Calculated properties

Crystal, Symmetry, Case, Functional, Remark, Result, observed
Ga2Al2N3As, Cm, "neutral As-on-Ga antisite (site 3 of 4), 32-atom cell", vdW-DF2, -, electronic density of states near the Fermi level (within about 0.4 eV) 0.066 states/eV per atom, -
Ba2Mg2Ga, C2/c, "neutral Ga-on-Mg antisite defect, 40-atom simulation cell", rMS-RPBEl, -, electronic density of states near the Fermi level (within about 0.4 eV) 0.649 states/eV per atom, -
Hf2Zr2S5Te3, P1, -, vdW-DF3-opt2, -, electronic density of states near the Fermi level (within about 0.4 eV) 0.222 states/eV per atom, -
NbPtB, Cmcm, "neutral Nb vacancy, 30-atom simulation cell", HSEsol, -, electronic density of states near the Fermi level (within about 0.4 eV) 0.345 states/eV per atom, -
Ta4Nb3C7, R-3m, -, r²SCAN, -, electronic density of states near the Fermi level (within about 0.4 eV) 0.327 states/eV per atom, -
CaPtAl2, R3m, "Na substituting for Ca, 1 in 8", r²SCAN, doubtful, electronic density of states near the Fermi level (within about 0.4 eV) 0.365 states/eV per atom, -
CrCu7, Fm-3m, "Fe dopant on a Cr site, substituted fraction x = 1/4", PBEsol, -, electronic density of states near the Fermi level (within about 0.4 eV) 0.471 states/eV per atom; near-E_F spin polarization -23.03 %; net spin magnetisation per cell 14.54 Bohr magnetons; maximum local spin moment 3.233 Bohr magnetons, -
CdBiSb, P1, "neutral Cd vacancy (site 2 of 2), 36-atom simulation cell", r2SCAN+D3(BJ)-ATM, -, electronic density of states near the Fermi level (within about 0.4 eV) 0.362 states/eV per atom, -
IrPt3Sb8, R-3, -, HSE06, doubtful, electronic density of states near the Fermi level (within about 0.4 eV) 0.341 states/eV per atom, -
MgLa2Rh3Ge4, P-4m2, "neutral Rh-on-Ge antisite defect (site 1 of 3), 30-atom simulation cell", PBEsol, -, electronic density of states near the Fermi level (within about 0.4 eV) 0.652 states/eV per atom, -
Pd3NiSe6, R3, -, PBEsol, doubtful, electronic density of states near the Fermi level (within about 0.4 eV) 0.495 states/eV per atom, -
YRh7, Fm-3m, "Cu dopant on a Rh site (next to 12 Rh), substituted fraction x = 1/28", optB88-vdW, -, electronic density of states near the Fermi level (within about 0.4 eV) 1.058 states/eV per atom, -
L12 MnPt3, Pm-3m, -, HSE06, -, electronic density of states near the Fermi level (within about 0.4 eV) 0.499 states/eV per atom; near-E_F spin polarization 8.06 %; maximum local spin moment 4.301 Bohr magnetons, ordered moment 3.6 μB (for Mn)
Cu6InO8, Fm-3m, "C dopant on an O site, 12.5% C-doped", LDA, -, electronic density of states near the Fermi level (within about 0.4 eV) 0.396 states/eV per atom, -
Pt12Sn3Pb, Im-3m, -, PBEsol, -, electronic density of states near the Fermi level (within about 0.4 eV) 0.338 states/eV per atom; formation energy referenced to the Pm-3m phases of Pt3Sn and Pt3Pb 0.939 meV per atom, -
ZrNbI6, C2/m, -, MS-B86bl, -, electronic density of states near the Fermi level (within about 0.4 eV) 0.703 states/eV per atom, -